Computed values

a 6-atom Zn cluster on Si(111), with one CH3 on each top Si atom, lowest form found, unreacted with the surface
functional: DFT-PBEsol
remark: the same calculation in r2SCAN+rVV10 missed its lab check; may include a change of the surface itself; a larger cell may hold a lower, longer shape
binding energy per atom against isolated adatoms (positive if bound): 0.38 eV
energy to detach one atom as an isolated adatom: 0.48 eV
energy per atom relative to the bulk metal: 1.16 eV
binding energy per atom against free atoms (positive if bound): 0.42 eV
energy to split into adsorbed clusters of 4 and 2 atoms: 0.66 eV
energy to split into adsorbed clusters of 3 and 3 atoms: 1.08 eV